Simulation summary

| Compound | Space group | Functional | Formation energy per atom [eV atom⁻¹] |
|---|---|---|---|
| GdZr₂F₁₁ | Ibam | r2SCAN meta-GGA | -4.14 |
| Y₆Te₃Se₂S | C2/m | r2SCAN+rVV10 | -1.86 |
| AlGe | Imm2 | r2SCAN meta-GGA | 0.07 |
| C₁₈H₁₂F₃NO₃ | P1̄ | r2SCAN+rVV10 | -0.35 |
| Pt(NO₃)₂ | P2₁/c | r2SCAN+rVV10 | -0.30 |
| Cs₂Na₂ThO₄ | C2/m | r2SCAN meta-GGA | -2.28 |
| Ta₁₄NbAl | Cmmm | r2SCAN meta-GGA | -0.03 |
| Ag₂GeAsSe₄ | P1 | r2SCAN meta-GGA | -0.14 |
| LaMn₂Ni₃ | P6/mmm | r2SCAN meta-GGA | -0.24 |
| Sc₈As₃PSe₄ | R3̄m | r2SCAN meta-GGA | -1.78 |
| C₁₈H₁₀Cl₂CuN₄ | P1̄ | r2SCAN+rVV10 | -0.04 |
| Sc₃IrGa₂Al₃ | P6̄2m | r2SCAN meta-GGA | -0.88 |